At the SevenNet-0 (machine-learned potential) level, S substituting for N (site 3 of 4) in Hf6ZrN7 [C2/m, monoclinic] (1 of 21 replaced) shows a substitution energy E_sub of 1.9 eV.
According to r2SCAN, the (100) face of LiEuO2 [Pnma, orthorhombic] (11.3 Å slab) has a magnetization M of 1.5 Bohr magnetons per atom.
According to r2SCAN, a neutral N vacancy (site 2 of 3) in In3Al2N5 [I-4m2] (50-atom cell, from the pure elements) has a formation energy E_f of 3.1 eV.
At the PBEsol level, the (100) face of Fe2NiAs [I4/mmm, tetragonal] (3.5 Å slab) shows a density of states within about 0.2 eV of the Fermi energy of 0.950 states/eV per atom, a spin polarization ratio near the Fermi energy of -43.31 % and a highest spin magnetic moment among all atomic sites of 2.763 μB.
At the MVS level, Sc4Rh2PdZn [R-3m, rhombohedral] shows a density of states within about 0.4 eV of the Fermi energy of 0.570 states/eV per atom.
At the optB88-vdW level, a two-dimensional crystal of AlCl3 (aluminum trichloride) [R-3, rhombohedral] (3-layer) shows an ionisation energy of 8.2 eV.
According to r2SCAN+D3(BJ), a two-dimensional crystal of Zr2VS4Te2 [Cm, monoclinic] (2-layer) has a mean NN distance of 2.552 Å, a z_max − z_min of the atomic positions of 10.61 Å and a mean spacing of neighbouring layers of 6.692 Å.
According to PBEsol, Ta7Rh6 [R-3m, rhombohedral] has a density of states within about 0.4 eV of the Fermi energy of 0.837 states/eV per atom, an isotropic shear modulus μ (Hill approximation) of 120.0 GPa, a Young's modulus (Voigt–Reuss–Hill average) of 312.1 GPa, an elastic tensor component C11 of 453.9 GPa, an elastic tensor component C12 of 152.5 GPa and an elastic tensor component C13 of 166.6 GPa.
According to r2SCAN, the (110) face of Hf2Zr2NbN5 [I4mm, tetragonal] (4.5 Å slab) has a work function Φ of 2.9 eV.
At the HSE06 level, the (010) face of Hf2NiGeSi [C2/m, monoclinic] (5.8 Å slab) shows a work function Φ of 4.3 eV.
At the r2SCAN level, CuMn2Sn2 [Pmma, orthorhombic] shows a formation energy per atom of 0.0 eV/atom.
At the rVV10 level, the (110) face of Sc2NbZn [P4/mmm, tetragonal] (4.3 Å slab) shows a work function Φ of 3.8 eV.
According to r2SCAN, Rh2NiAl [Fm-3m] has a density of states within about 0.2 eV of the Fermi energy of 0.803 states/eV per atom, a mean Fermi speed of 2.388 10⁵ m/s, a spin polarization ratio near the Fermi energy of -80.64 % and a highest spin magnetic moment among all atomic sites of 1.097 μB.
According to HSE06, a slab model of the (311) surface of YbAl3 (ytterbium trialuminide) (thickness of about 8 Å, with substitution of the outermost Al by Pb) has a calculated VBM–CBM gap of 0.0 eV.
According to PBEsol, In substituting for B (site 2 of 3) in AlB5N6 [C2] (1 in 20) (remark: doubtful: the cell isn't fully relaxed) has a calculated largest spacing between adjacent energy levels near the Fermi level of 3.211 eV and a calculated energy gap between occupied and unoccupied states of 3.211 eV.
According to r2SCAN+D3(BJ)-ATM, the (001) face of Mg6Pd5Sn [Immm, orthorhombic] (13.3 Å slab) has a surface energy γ of 1.4 J/m2.